Calculated properties

With r2SCAN molecular dynamics, we obtain for the recoil ejection of GaCl from the surface of reconstructed amorphous InGaZnO4 with OH, then OH replaced by Cl at 5.2 per nm² (kick along the outward normal to the group GaCl as a whole with ligands that it shared with its neighbours, which has 3 Ga-O and 1 Cl-In bonds to the surface and whose Ga lies 3.27 Å below the highest atom, 1.16 nm² cell at 0 K, one trajectory after a recoil of 15.49 eV) (remark: a learned potential made the glass) a net rise of the GaCl over the first 10.3 fs of 0.540 Å, a net rise of the GaCl over the first 20.8 fs of 1.04 Å, a net rise of the GaCl over the first 32.8 fs of 1.53 Å, a net rise of the GaCl over the first 46.3 fs of 2.01 Å, a net rise of the GaCl over the first 61.3 fs of 2.50 Å and a net rise of the GaCl over the first 79.3 fs of 3.03 Å.
Calculations on the recoil ejection of GaCl from the surface of initially bare GaAs(110), then modified (added Cl: 1.5 per nm²) (kick along the outward normal to the group GaCl as a whole, which has 3 Ga-As bonds to the surface and whose Ga lies 1.79 Å below the highest atom, 1.35 nm² cell at 0 K, one trajectory after a recoil of 5.022 eV) with r2SCAN molecular dynamics yield a net rise of the GaCl over the first 292.51 fs of 3.51 Å.